Computed values

When interstitial N in wurtzite GaN [P63mc] (net spin 1 μB at charge +2 and 2 μB at charge +1) is calculated with DD-r²SCAN (remark: such values missed their lab check), the vertical emission energy if radiative (electron capture at charge +2) is 2.13 eV and the vertical photoionization energy (hole release from charge +2) is 1.56 eV.
We ran TASK on r²SCAN geometries on Ga-doped 4H-SiC (P6₃mc, 3.0×10²¹ cm⁻³, 6.25% of C sites substituted) (neutral dopant in a periodic supercell, hexagonal site with 4 Si neighbors, undoped r2SCAN lattice parameters, 3m site symmetry, without SOC) (remark: not checked against measurements; another form is close in energy, and other methods may prefer it; one dopant per cell can't show mixed charge states) and found that its number of free carriers per dopant in the host's bands is 0.00.
We ran LDA on wurtzite-structure AlN containing 12.5 at.% boron and 12.5 at.% lanthanum relative to total cations (no applied stress, one SQS realization with cell contents Al$_{36}$B$_{6}$La$_{6}$N$_{48}$, uniformly poled (one domain)) (remark: the same calculation in r2SCAN+rVV10 missed its lab check; uncertain, as one strain is very soft) and found that its piezoelectric constant d33 is 9.4 pm/V, its piezoelectric constant d31 is -3.8 pm/V and its piezoelectric constant d15 is -10.6 pm/V.
When an O atom (bonded to 4 Zn; 3.08 Å from the defect) at an O vacancy (charge +2; the missing O was bonded to 4 Zn; nearest metals Zn at 1.7 Å, Zn at 2.1 Å, Zn at 2.9 Å, Zn at 2.9 Å and Zn at 3.0 Å) in amorphous indium zinc oxide with an atomic In:Zn ratio of 1:5 is calculated with HSE06 on r²SCAN geometries (remark: such values missed their lab check; a learned potential made the glass), the quadrupole coupling C_Q of ¹⁷O is 3.07 MHz.
When the gas-phase dissociative ionization e⁻ + Si(iBu)Cl3 → SiCl3⁺ + iBu + 2 e⁻ is calculated with r²SCAN-D4//ωB97X-D3(BJ) (remark: not checked against measurements), the thermochemical threshold energy at 0 K is 11.50 eV.
When Pd$_{5}$GaP [P4/mmm, tetragonal] (r2SCAN lattice parameters and atomic positions) is calculated with PBEsol + Boltzmann transport with a constant mean free path (remark: not checked against measurements; the lattice has imaginary phonons at 295 K in one or more functionals), the transverse orbital magnetoresistance Δρ/ρ (averaged over three axes, with field times mean free path at 100 T nm) is 0.84 %, the transverse orbital magnetoresistance Δρ/ρ (averaged over three axes, with field times mean free path at 1000 T nm) is 37 %, the longitudinal orbital magnetoresistance Δρ/ρ (averaged over three axes, with field times mean free path at 100 T nm) is 0.21 % and the longitudinal orbital magnetoresistance Δρ/ρ (averaged over three axes, with field times mean free path at 1000 T nm) is 8.4 %.
When AlH(CH$_{3}$)Cl adsorbed on the Al/Co termination of CoAl(110) is calculated with r²SCAN+rVV10//rev-vdW-DF2 (remark: the same calculation in rev-vdW-DF2 missed its lab check on binding energies; some starts fell apart, so it may be short-lived; the slab's lower magnetic state isn't used), the harmonic free energy of adsorption at 10 Pa (200 °C) is -1.73 eV, the harmonic free energy of adsorption at 10 Pa (300 °C) is -1.47 eV and the harmonic free energy of adsorption at 10 Pa (400 °C) is -1.21 eV.
We ran HSE06 on W_int inside the layer in free-standing Janus WSSe monolayer (2H phase) (remark: the same atoms are lower as another defect; not checked against measurements) and found that its formation energy when neutral (from bcc W) is 6.06 eV.
When the gas-phase dissociative ionization e⁻ + Et2S2 → CH3CH2SSCH2 + CH3⁺ + 2 e⁻ (parent molecule: diethyl disulfide) is calculated with ωB97M-V//ωB97X-D3(BJ) (remark: not checked against measurements), the thermochemical threshold energy at 0 K is 13.31 eV.
When gaseous Co(EtCp)H (name: (ethylcyclopentadienyl)hydridocobalt) is calculated with binary-encounter-Bethe (BEB) theory on Hartree-Fock orbitals with an ωB97M-V threshold (remark: not checked against measurements; its ionization threshold is unsure; Hartree-Fock's electronic state may differ from DFT's), the electron-impact ionization rate coefficient (Maxwellian electrons, kT = 2 eV) is 6.9e-16 m³/s, the electron-impact ionization rate coefficient (Maxwellian electrons, kT = 3 eV) is 4.6e-15 m³/s, the electron-impact ionization rate coefficient (Maxwellian electrons, kT = 5 eV) is 2.6e-14 m³/s and the electron-impact ionization rate coefficient (Maxwellian electrons, kT = 10 eV) is 1.3e-13 m³/s.
We ran rev-vdW-DF2 on the reaction Ru(EtCp)(dmpd)* → Ru(CH3C(CH)CHC(CH2)CH3)(EtCp)* + H* on Ru(10-15) (dmpd: 2,4-dimethylpentadienyl) (remark: this method missed its lab check) and found that its activation barrier from the adsorbed reactant is 0.32 eV and its energy of the transition state relative to the gas-phase reactant is -3.80 eV.
We ran PBEsol on r²SCAN+rVV10 geometries on (Al, F) co-doped rutile TiO$_{2}$ with 1 Al replacing Ti and 1 F replacing O in 8 formula units (lowest-energy arrangement considered, (101) film with in-plane lattice parameters fixed to those of MoO$_{2}$, SG P1, axes as in ideal rutile) (remark: not checked against measurements; for one orientation of the dopants) and found that its mean Born effective charge of O along a is -2.46 e, its mean Born effective charge of O along b is -2.62 e, its mean Born effective charge of O along c is -3.30 e, its mean Born effective charge of F along a is -1.37 e, its mean Born effective charge of F along b is -1.47 e and its mean Born effective charge of F along c is -1.75 e.
We ran GGA-PBEsol on the (7 7 -2) face of W [Im-3m, cubic] (non-reconstructed, misoriented from the (110) plane) (remark: not checked against measurements) and found that its surface energy is 3.84 J/m².
When a free-standing (010) slab, 0.9 nm thick, of TiSi$_{2}$ [Cmcm, orthorhombic] (slab of 6 atomic planes cleaved to leave Si 1.99 Å above the underlying Ti plane on each face, conduction along [100] at 300 K) is calculated with r²SCAN (remark: not checked against measurements), the ballistic conductance per width is 9.61 G₀/nm, the ballistic conductance per cross-sectional area is 0.826 ×10¹⁵ S/m², the ratio to the bulk's ballistic conductance per area is 2.28 and the ratio to the bulk's conductivity (at the same constant relaxation time) is 1.91.
We ran HSE06 on C substituting for O adjacent to C substituting for O in β-Ga$_{2}$O$_{3}$ [C2/m, monoclinic] (minimum-energy configuration at every charge state) (remark: the supercell may bias an open shell's anisotropy; not checked against measurements) and found that its lowest principal value of the elastic dipole (positive if it expands the crystal) (charge +1, Fermi level at the valence band top) is 0.2 eV, its middle principal value of the elastic dipole (positive if it expands the crystal) (charge +1, Fermi level at the valence band top) is 11.5 eV and its highest principal value of the elastic dipole (positive if it expands the crystal) (charge +1, Fermi level at the valence band top) is 14.9 eV.
When an O vacancy near the interface of Al2O3 on Si(001) (2.8 Å into the amorphous Al2O3 from interface 1, the upper (001) face of Si against Al2O3, at a site bonded to 3 Al) is calculated with HSE06 (remark: one site in one model), the net spin moment (charge state 0) is 0.00 μB and the shortest distance across the vacancy, Al-Al (charge state 0) is 2.78 Å.